Computed values

Formula; System; Functional; Average La–O(phosphoryl) bond length [Å]; Mean lanthanum–oxygen distance for inner-sphere water ligands [Å]; Number of H-bonds donated to outer-shell waters; Number of H-bonds accepted from outer-shell waters
[La(C₂H₄O₇P₂)(H₂O)₅]- in aqueous media; "dodecahedral, singlet, ligand bound by 3 phosphoryl O, protonated at alcohol O; ligand, in any protonation state: 1-hydroxyethane-1,1-diphosphonate"; B3LYP-D4/C-PCM with 12 explicit outer waters; 2.558; 2.672; 6; 11